[LC-ωPBE-D3(BJ)/SMD//B3LYP-D4] the aqueous cleavage of the Ge-Sn bond of GeF3-SnH3 (a cluster model of GeSn) by HF2⁻, 3 further explicit waters, etchant at 1 mol/L, associative path (remark: this method missed its lab check; B3LYP-D4 and ωB97M-V disagree, so the saddle may be misplaced): Gibbs free energy of activation ΔG‡ at 25 °C for the greatest climb from the reactants or any previously reached minimum = 134.5 kJ mol⁻¹, base-10 logarithm of the per-bond Eyring rate in s⁻¹ at 25 °C and an etchant concentration of 1 mol L⁻¹ = -10.8
[r²SCAN+rVV10] wurtzite Al0.67Sc0.33N alloyed with Ca and Si at 8.33% and 8.33% of the cation sites, respectively, σ = 0, single SQS configuration, Al24Sc16Si4Ca4N48 (remark: not checked against measurements): cell length a = 3.305 Å, c = 5.039 Å